First-principles data

Within r2SCAN+U, Sr3CoIrO6 in C2/c is found to have an energy of formation of -2.27 eV per atom.

Within r2SCAN+rVV10, HfTeSe4 in P2/m is found to have an energy of formation of -0.76 eV per atom.

perovskite SrIrO3 was studied in r2SCAN meta-GGA, where its energy of formation equals -1.79 eV per atom.

Within r2SCAN+rVV10, a random substitutional alloy of CdGeP1.792As0.208 in I-42d is found to have an energy of formation of -0.15 eV per atom.

A random alloy of RuSi0.5Zr0.5 in Pm-3m was studied in r2SCAN meta-GGA, where its energy of formation equals -0.68 eV per atom.

A random substitutional alloy of Gd0.75La1.25O3 in Ia-3 was studied in r2SCAN meta-GGA, where its energy of formation equals -3.68 eV per atom.

Within r2SCAN+rVV10, Ba2RhZn in P63/mmc is found to have an energy of formation of -0.32 eV per atom.

A random alloy of Ni0.25Zn0.75TiO3 in R-3 was studied in r2SCAN+U, where its energy of formation equals -2.62 eV per atom.